## Zr2HgBi2N in P-3m1, no. 164
r²SCAN results
net magnetization: 0.00 μB/atom

## ZrBi in Cmcm, no. 63
r²SCAN results
net magnetization: 0.00 μB/atom

## BaV2As2 in I4/mmm, no. 139
GGA-PBEsol results
net magnetization: 0.00 μB/atom

## CsTi3S6 in P-31m, no. 162
GGA-PBE results
net magnetization: 0.00 μB/atom

## ThCu2Ge2 in I4/mmm, no. 139
r²SCAN results
net magnetization: 0.00 μB/atom

## Li2MgTi2N4 in R-3m, no. 166
r²SCAN results
net magnetization: 0.00 μB/atom

## N-wollastonite (YSiO2N) in C2/c
r²SCAN results
net magnetization: 0.00 μB/atom

## Y2CI2 in R-3m, no. 166
r2SCAN+rVV10 results
net magnetization: 0.00 μB/atom

## CsSb4O6Cl in P6/mmm, no. 191
r2SCAN+rVV10 results
net magnetization: 0.00 μB/atom

## LaAcPtGe in Amm2, no. 38
r²SCAN results
net magnetization: 0.00 μB/atom

## BaInAlTe4 in P4/nbm, no. 125
r2SCAN+rVV10 results
net magnetization: 0.00 μB/atom

## MgIr5In2B2 in P4/mbm
r²SCAN results
net magnetization: 0.00 μB/atom

## Ag2ZnBr4 in I-4, no. 82
r²SCAN results
net magnetization: 0.00 μB/atom

## ilmenite-type TiSnO3 in R-3, no. 148
r²SCAN results
net magnetization: 0.00 μB/atom

## SrCdZnF6 in Aea2, no. 41
r²SCAN results
net magnetization: 0.00 μB/atom

## MgNb3O3 in Pm-3m, no. 221
r²SCAN results
net magnetization: 0.00 μB/atom